We ran GGA-PBEsol on tetragonal Pd<sub>2</sub>TiSc [P4/mmm] and found that its elastic constant C44 is 45.96 GPa.